* C8H6N2O2S4 in P-1, at 1.5 GPa: HSE06+D3 longest distance from N to its first shell of neighbours 1.445 Å, change in volume -9.779 %
* C2N2 in Pbca, at 1 GPa: HSE06+D3 longest distance from N to its first shell of neighbours 1.152 Å, change in volume -10.54 %